Computed values

With transition-state theory on r2SCAN+rVV10, we obtain for the reaction O-H* + HfCpCl3 → O-HfCl3* + CpH (HfCpCl3 = trichloro(cyclopentadienyl)hafnium) on a-WO3 with 4.1 OH/nm² (W native oxide model) (1.46 nm² cell, gas at 10 Pa) (remark: this method missed its lab check on sticking probabilities; one patch of a glass that a learned potential made; with estimated vibrations) a log10 A (s⁻¹), reaction from the adsorbed state, 250 °C of 11.9 and a log10 of the first-order rate constant for reaction of the adsorbed species, in s⁻¹, at 250 °C of 4.6.
Calculations on the reaction Mo(cht)(CO)3 → Mo(cht)(CO)2* + CO (Mo(cht)(CO)3 = tricarbonyl(cycloheptatriene)molybdenum) at a full inhibitor layer of aniline (bound by aniline + OH* → C6H6N* + H2O; 4.5 per nm²), less one molecule per cell, on amorphous Al2O3 surface bearing 7.2 OH groups per nm² (1.11 nm² cell, gas at 10 Pa) with transition-state theory on r2SCAN+rVV10 (remark: not checked against measurements; from a constrained structure, not a true saddle; one patch of a glass that a learned potential made; the slab has a lower form; with estimated vibrations) yield a log10 A (s⁻¹), reaction from the adsorbed state, 250 °C of 11.8 and a log10 of the first-order rate constant for reaction of the adsorbed species, in s⁻¹, at 250 °C of -32.9.
With transition-state theory on r2SCAN+rVV10, we obtain for the reaction EtOH → C2H5O* + H* (by C-H scission; EtOH = ethanol) on clean W(110) surface (1.13 nm² cell, gas at 10 Pa) (remark: this method missed its lab check on sticking probabilities; with estimated vibrations) a log10 A (s⁻¹), reaction from the adsorbed state, 250 °C of 12.6 and a log10 of the first-order rate constant for reaction of the adsorbed species, in s⁻¹, at 250 °C of 7.7.
Calculations on the reaction Mo(CO)6 → MoC6O6(NH2)* (in which the surface's Si-N bond parts, with what it took from the surface in brackets) at a full inhibitor layer of trichloro(propyl)silane (bound by Si(nPr)Cl3 + H* → SiC3H7Cl2* + HCl; 2.6 per nm²) on amorphous Si3N4 with 4.3 NH2 and 4.3 NH per 100 Å² of surface (1.16 nm² cell, gas at 10 Pa) with transition-state theory on r2SCAN+rVV10 (remark: not checked against measurements; a higher saddle may lie on the way; an unconfirmed saddle; its edge-sharing tetrahedra may be unusually reactive; one patch of a glass that a learned potential made; the slab has a lower form; with estimated vibrations) yield a log10 A (s⁻¹), reaction from the adsorbed state, 250 °C of 12.2 and a log10 of the first-order rate constant for reaction of the adsorbed species, in s⁻¹, at 250 °C of -19.0.